First-principles data

## magnesium thioaluminate/platinum ditelluride bilayer
r²SCAN+rVV10 with HSE06 band edges results
electron barrier from PtTe₂ into MgAl₂S₄: 0.932 eV

## zirconium disulfide/lead iodide bilayer
r²SCAN+rVV10 with HSE06 band edges results
electron barrier from PbI₂ into ZrS₂: -0.767 eV

## lanthanum oxybromide/tungsten disulfide bilayer
r²SCAN+rVV10 with HSE06 band edges results
electron barrier from WS₂ into LaOBr: 1.43 eV

## SrFI/mercuric iodide bilayer
r²SCAN+rVV10 with HSE06 band edges results
electron barrier from HgI₂ into SrFI: 2.12 eV